Computed values

amorphous oxide of In and Zn in the atomic ratio 1:5, O atom (neighbours Zn at 2.11 Å (which has 5 O), In at 2.15 Å (5 O), In at 2.19 Å (6 O), In at 2.25 Å (6 O)), quenched structure 1 without defects, reorganized into a lower-energy form, spectrum broadened by 1 eV, energy scale aligned using the measured ZnO peak | r2SCAN with half a core hole (remark: such values missed their lab check; a learned potential made the glass) | oxygen K-edge photoabsorption onset (defined by σ reaching 0.25 Mb) 531.17 eV | centre of gravity of the oxygen K-edge X-ray absorption spectrum over 528–548 eV 538.22 eV | 1st peak energy in O K-XANES (of 3 peaks) 533.4 eV | energy of the 2nd of 3 maxima in the oxygen K-edge X-ray absorption spectrum 537.6 eV | E_peak (O K-edge absorption, peak 3 of 3) 541.1 eV